We ran r2SCAN on a substitutional selenium impurity at the oxygen site (SeO) in monoclinic ZrO₂ (P2₁/c, #14) (on the 4e site with 3 Zr + 1 O neighbours at a mean 2.21 Å) and found that its distance from the Se atom to its nearest neighbour, O (charge +6) is 1.75 Å, its displacement of the Se atom from the lattice site (charge +6) is 1.86 Å, its distance from the Se atom to its nearest neighbour, O (charge +4) is 1.81 Å, its displacement of the Se atom from the lattice site (charge +4) is 1.87 Å, its distance from the Se atom to its nearest neighbour, Zr (charge 0) is 2.47 Å and its displacement of the Se atom from the lattice site (charge 0) is 0.88 Å.